With PBE0-D3(BJ)/SMD//B3LYP-D4, we obtain for the aqueous cleavage of the Zr-O bond of Zr(OH)3-OZr(OH)3 (a cluster model of ZrO2) by F⁻ (3 further explicit waters, etchant at 1 mol/L, an alternative to the lowest path found, a path on which the metal first binds the new group) (remark: this method missed its lab check; the metal has fewer neighbors than in many solids, so may react far more easily than its film; the metal may hold too few waters; ωB97M-V's barriers on metals are below measured ones; forms with a further bridge, which can be much lower, were left out) an activation free energy at 25 °C (largest rise from the reactants or any earlier minimum) of 47.0 kJ mol⁻¹.